{"formula": "WNb2HfC3", "sg": "R3m", "case": "zirconium-on-niobium substitution (3-fold site), 1 in 14", "xc": "MS0", "remark": "doubtful: it includes the strain energy of another functional's geometry", "substitutional energy [eV]": 0.02}
{"formula": "TbRu2P2", "sg": "I4/mmm", "case": "(100) surface, 4.0 Å film", "xc": "DFT (PBEsol)", "electron work function [eV]": 4.32}
{"formula": "PtCo2", "case": "(110)-oriented film, about 7 Å thick ({100} on the underlying cubic axes), with Rh for the outermost Co", "xc": "BEEF-vdW", "average DOS within approximately ±0.2 eV of the Fermi level [states/eV per atom]": 1.321, "spin polarisation of the electronic states near the Fermi level [%]": -34.09, "largest on-site spin moment [μB]": 1.922}
{"formula": "ZrS", "sg": "P4/nmm", "xc": "DFT (PBEsol)", "average DOS within approximately ±0.4 eV of the Fermi level [states/eV per atom]": 0.578}